RPBE + transition-state theory with a kT/h prefactor run on regular Si-O bond near the SiO₂/Si(001) interface, 0.7 Å into the amorphous SiO2 from interface 1, total charge 0, reaction: among the atoms of Si-O + HF, a step that breaks F-H and forms Si-F and O-H (remark: one path at one site in one model; a more direct path may be much lower; the reactants have a lower arrangement; not checked against measurements) finished: log10(k_forward [s⁻¹]), ZPE included, at 125 °C = 3.4, log10(k_forward [s⁻¹]), ZPE included, at 400 °C = 7.5